DFT results

* Al2ZrSc9 (space group P4/mmm, tetragonal), In_Al center, 1 of 4 replaced: HSE DOS within ~0.4 eV of EF 0.936 states/eV per atom
* WNb2Si6 (space group C222, orthorhombic), Al_Si center (next to 2 Nb, 9 Si and 3 W), with 16.7% aluminum: r²SCAN DOS within ~0.4 eV of EF 0.305 states/eV per atom
* Ta2Mo (space group I4/mmm), neutral Ta-on-Mo antisite, 27-atom cell: r2SCAN+SOC DOS within ~0.4 eV of EF 0.951 states/eV per atom
* AuCu3La2As4 (space group P-4m2, tetragonal), V_La^{×} center, 40-atom simulation cell: HISS DOS within ~0.4 eV of EF 0.175 states/eV per atom
* MgNbPd6 (space group P4/mmm), Ti substituting for Nb, 1 in 4: GGA-PBEsol DOS within ~0.4 eV of EF 0.607 states/eV per atom
* Hf8C5N3 (space group R-3m, rhombohedral), V_N^{×} center, 32-atom simulation cell: GGA-PBEsol DOS within ~0.4 eV of EF 0.221 states/eV per atom
* GaCuPt2Sr (space group I-4m2, tetragonal), Pd_Cu center, 1 of 5 replaced: r²SCAN DOS within ~0.4 eV of EF 0.410 states/eV per atom
* YLa6Se8 (space group I4/mmm, tetragonal): OFR2 DOS within ~0.4 eV of EF 0.518 states/eV per atom
* SnIn2AgAu2 (space group P-4m2, tetragonal), Bi_Sn center, 1 of 4 replaced: HSE DOS within ~0.4 eV of EF 0.309 states/eV per atom
* BiSn2CaSb (space group P21/m, monoclinic): r²SCAN DOS within ~0.4 eV of EF 0.401 states/eV per atom
* V3PtN (space group Pm-3m), C substituting for N, 1 in 7: r2SCAN+SOC DOS within ~0.4 eV of EF 0.897 states/eV per atom
* rock-salt hafnium mononitride (space group Fm-3m, cubic): MS-PBEl DOS within ~0.4 eV of EF 0.293 states/eV per atom
* skutterudite Ru4LaAs12, Pb_As center, 1 of 24 replaced: GGA-PBEsol DOS within ~0.4 eV of EF 0.385 states/eV per atom
* SnIr (space group P-3m1, trigonal), Si_Sn center, 1 of 18 replaced: r2SCAN+rVV10 DOS within ~0.4 eV of EF 0.352 states/eV per atom
* Zn8Ir4Sr (space group C2/m, monoclinic), Ir_Zn^{×} center (next to 4 Ir and 6 Zn), 26-atom simulation cell: GGA-PBEsol DOS within ~0.4 eV of EF 0.481 states/eV per atom
* BiAg6Mg (space group P-6m2, hexagonal), Bi_Ag^{×} center (site 2 of 2), 24-atom simulation cell: vdW-DF-cx DOS within ~0.4 eV of EF 0.310 states/eV per atom
* Pt7PdGe2Si6 (space group Pm), neutral Ge vacancy (next to 6 Pt and 2 Si), 32-atom cell: r²SCAN DOS within ~0.4 eV of EF 0.238 states/eV per atom
* Sn6Nb6Ca (space group P6/mmm, hexagonal): r2SCAN+rVV10 DOS within ~0.4 eV of EF 0.469 states/eV per atom
* SnTi2TaSe8 (space group P3m1, trigonal), Bi_Ti center (site 2 of 2), with 25% bismuth: r2SCAN+D3(BJ) DOS within ~0.4 eV of EF 0.356 states/eV per atom
* Cu4CaSi3 (space group P4/mmm, tetragonal): GGA-PBEsol DOS within ~0.4 eV of EF 0.367 states/eV per atom
* Ni4Sc3Ge4 (space group Immm, orthorhombic): DFT-LDA DOS within ~0.4 eV of EF 0.573 states/eV per atom
* ZnAgCaSi2 (space group I-4m2, tetragonal), Ag_i^{×} center, 25-atom simulation cell: GGA-PBEsol DOS within ~0.4 eV of EF 0.181 states/eV per atom
* Sn2La6NO (space group Fm-3m, cubic), Ga_Sn center, 1 of 8 replaced: vdW-DF3-opt2 DOS within ~0.4 eV of EF 0.725 states/eV per atom
* InSb (indium(III) antimonide) (space group Cmcm, orthorhombic): HISS DOS within ~0.4 eV of EF 0.305 states/eV per atom